Formula  System  Method  Remark  Arrhenius-form activation energy for release of the gaseous product from the surface at 250 °C [eV]  log10[k$_{des}$(product) (s⁻¹)] at 250 °C
a-SiO$_2$ slab with 4.1 surface OH per nm²  reaction O-H* + SiMe2(C2H4CF3)(NMe2) → O-SiMe2(C2H4CF3)* + HNMe2 (SiMe2(C2H4CF3)(NMe2) = (dimethylamino)dimethyl(3,3,3-trifluoropropyl)silane), 1.45 nm² supercell, gas pressure 10 Pa  transition-state theory on rev-vdW-DF2//r²SCAN+rVV10  not checked against measurements; one patch of a glass that a learned potential made; the slab has a lower form  0.32  12.7